DFT-HSE06 run on AgAl2CuTe4 (I-4, no. 82) finished: calculated direct band gap = 2.10 eV, density ρ = 5.23 g/cm3, energy relative to competing phases = 6 meV atom⁻¹
DFT-HSE06 run on BaO6SnSrZr (F-43m, no. 216) finished: calculated direct band gap = 6.02 eV
DFT-HSE06 run on Ba2Ge2Te5 (Pna21) finished: calculated direct band gap = 1.50 eV, density ρ = 5.56 g/cm3, energy relative to competing phases = -28 meV atom⁻¹ [observed: density 5.76 g/cm³ (orthorhombic, directly measured)]
DFT-HSE06 run on AlSb (F-43m) finished: calculated direct band gap = 2.24 eV [observed: smallest direct gap 2.3 eV (zincblende, 295 K, critical point E0, electroreflectance)]
DFT-HSE06 run on BiSSbTe2 (R3m, no. 160) finished: calculated direct band gap = 0.83 eV
r2SCAN0 run on tetragonal Ge2O7Y2 finished: calculated direct band gap = 7.16 eV, density ρ = 5.09 g/cm3, energy relative to competing phases = -41 meV atom⁻¹
DFT-r2SCAN run on Sc2O2Se (P-3m1) finished: calculated direct band gap = 2.44 eV
DFT-HSE06 run on Bi2CaO6 (P-31m, no. 162) finished: calculated direct band gap = 2.83 eV, bandgap calculated with spin–orbit coupling (SOC) = 2.67 eV
DFT-HSE06 run on Ca2O8Sn3 (C2/m, no. 12) finished: calculated direct band gap = 4.66 eV
DFT-HSE06 run on O8Rb3ScV2 (P-3m1, no. 164) finished: calculated direct band gap = 4.83 eV
DFT-HSE06 run on GdSbTe3 (Pnma, no. 62) finished: calculated direct band gap = 1.03 eV, bandgap calculated with spin–orbit coupling (SOC) = 0.90 eV
DFT-HSE06 run on Li4O4Ti (Cmcm, no. 63) finished: calculated direct band gap = 6.54 eV
DFT-HSE06 run on In2TeSe (P-6m2) finished: calculated direct band gap = 0.70 eV
DFT-HSE06 run on BiScTe3 (R3m, no. 160) finished: calculated direct band gap = 1.44 eV
DFT-HSE06 run on ZrGeO4 (Cmmm) finished: calculated direct band gap = 3.07 eV
DFT-r2SCAN run on NdCrB4 (Pbam), no spin (remark: 4f levels left out) finished: calculated direct band gap = 0.23 eV
DFT-HSE06 run on AgGaTe3Zn (C2221, no. 20) finished: calculated direct band gap = 1.37 eV, density ρ = 5.74 g/cm3, energy relative to competing phases = 9 meV atom⁻¹
DFT-HSE06 run on GeSbTe3 (R-3, no. 148) finished: calculated direct band gap = 0.54 eV
DFT-HSE06 run on AsMgPSn (I212121, no. 24) finished: calculated direct band gap = 1.67 eV
DFT-HSE06 run on As2Te2S (R-3m) finished: calculated direct band gap = 1.11 eV
DFT-HSE06 run on Ag2GeHgS4 (Pc, no. 7) finished: calculated direct band gap = 1.54 eV
DFT-HSE06 run on BiCa2H (P4/nmm, no. 129) finished: calculated direct band gap = 1.77 eV, density ρ = 5.05 g/cm3, energy relative to competing phases = -11 meV atom⁻¹
DFT-HSE06 run on Ba6CeO8 (Fm-3m, no. 225) finished: calculated direct band gap = 4.20 eV, density ρ = 5.62 g/cm3, energy relative to competing phases = 10 meV atom⁻¹
DFT-HSE06 run on AgGaS4Zn2 (I-42m, no. 121) finished: calculated direct band gap = 2.65 eV, density ρ = 4.35 g/cm3, energy relative to competing phases = 8 meV atom⁻¹
DFT-HSE06 run on wurtzite-derived Mg2N3P finished: calculated direct band gap = 5.80 eV, density ρ = 3.13 g/cm3, energy relative to competing phases = -243 meV atom⁻¹
DFT-HSE06 run on P4Sr3Zn2 (C2/m, no. 12) finished: calculated direct band gap = 0.26 eV
r2SCANh run on BaCl4Zn (Pnna, no. 52) finished: calculated direct band gap = 6.17 eV, bandgap calculated with spin–orbit coupling (SOC) = 6.15 eV, density ρ = 3.31 g/cm3, energy relative to competing phases = -11 meV atom⁻¹
DFT-HSE06 run on ErNbN2 (P63/mmc) (remark: 4f levels left out) finished: calculated direct band gap = 0.76 eV, bandgap calculated with spin–orbit coupling (SOC) = 0.46 eV
DFT-HSE06 run on ordered Mg0.75Hg0.25Te (P-43m, no. 215) finished: calculated direct band gap = 1.95 eV
DFT-HSE06 run on CrO6ScTe (P321, no. 150) finished: calculated direct band gap = 4.42 eV, bandgap calculated with spin–orbit coupling (SOC) = 4.05 eV
DFT-HSE06 run on Rb2Te3Zr (P21/c, no. 14) finished: calculated direct band gap = 0.81 eV
DFT-HSE06 run on trigonal LiNbO3 finished: calculated direct band gap = 5.18 eV, bandgap calculated with spin–orbit coupling (SOC) = 5.09 eV, density ρ = 4.66 g/cm3, energy relative to competing phases = -27 meV atom⁻¹ [observed: smallest direct gap 4.0 eV (single crystal, 298 K, direct transition), band gap 4.0 eV (approximate value), density 4.64 g/cm³ (trigonal 3m, single crystal)]